Calculated properties

| Compound | System | Functional | Remark | ΔE_B(Ti 2p3/2) relative to the substrate line [eV] |
|---|---|---|---|---|
| bare TiN(100) | surface Ti atom (bonded to 5 N, and to F of the adsorbate; 0.1 Å below the adsorbate-free surface's top heavy atom; one of 4 alike) beside intact adsorbed HfF4, coverage 0.86 per nm² | PBEsol ΔSCF on r2SCAN+rVV10 geometries | its lab check passed, but had no case like this | 0.05 |
| pristine (001) facet of C54-type TiSi2 | surface Ti atom (bonded to 7 Si, and to O and N of the adsorbate; 0.1 Å above the adsorbate-free surface's top heavy atom) beside intact adsorbed N2O, coverage 0.64 × 10¹⁴ cm⁻² | PBEsol ΔSCF on r2SCAN+rVV10 geometries | its lab check passed, but had no case like this; the thin slab distorts; the surface is metastable, as it has a lower form; at best metastable, as a reacted form is lower | 0.72 |